DFT results

calcium tin lead oxide (Ca$_4$SnPbO$_8$) [P2/m, #10], biaxially strained by -3% in the (100) plane
functional: PBE
electron band mass: 0.42 m_0

GeSnBr$_2$I$_2$ [R3m, #160], [1-100] axis strained by +2.4%, remaining dimensions unchanged
functional: rev-vdW-DF2
electron band mass: 0.37 m_0